DFT results

r2SCAN+rVV10 with PBEsol's Born charges and ε∞ predicts that anatase-phase TiO2 in which 1 Al and 1 Sb replace Ti atoms in a cell of 8 formula units (lowest-energy configuration found, relaxed to zero stress, space group P-42m, parent anatase axes with a ≤ b, single domain at 0 K and constant strain) (remark: this method missed its lab check) has a mean static permittivity of 31.0, a static permittivity along a of 37.4, a static permittivity along b of 37.4 and a static permittivity along c of 18.2. DFT (PBEsol) predicts that Y-substituted polar orthorhombic HfO2 with Y on 6.25% of cation sites and 1.56% of the O sites vacant to compensate it ((111) layer biaxially strained by -1%, one Hf30Y2O63 quasirandom cell, no configurational averaging) (remark: not checked against measurements) has a mean static permittivity (at fixed strain) of 21.7, a static permittivity normal to the film (at fixed strain) of 22.1, a mean optical permittivity of 5.07, a static permittivity along the long axis a (at fixed strain) of 19.3, a static permittivity along b (at fixed strain) of 23.3 and a static permittivity along the polar axis c (at fixed strain) of 22.4.